* RbLiGeF6 [P312]: r2SCAN+D3(BJ) (remark: doubtful: it includes the strain energy of another functional's geometry) ΔEf -2.99 eV atom⁻¹
* AlCoMoNi [Pmmm, #47]: DFT-PBEsol theoretical E_gap 0.00 eV
* HfPtSe3Te [P3m1, #156]: rVV10 cell volume per atom 25.6 Å³ per atom
* SrOBr [C2/m]: r2SCAN+D3(BJ) cell volume per atom 24.4 Å³ per atom
* MoNiAl2 [Fm-3m, #225], (001) plane strained biaxially by +3%: DFT-HSE06 (remark: doubtful) energy relative to the unstrained structure 20.08 meV/atom
* In3Ga2P4As [Imm2, #44]: r2SCAN+rVV10 conduction-band effective mass 0.09 mₑ
* BeCN2 [I-4m2, #119]: HSE06+BSE Eb (lowest direct exciton) 1.213 eV, index of refraction n at a wavelength of 589 nm accounting for electron-hole attraction 2.004
* Mn2AlGe [I4mm], -1% uniaxial strain along [110]: HSEsol cell volume per atom 12.8 Å³ per atom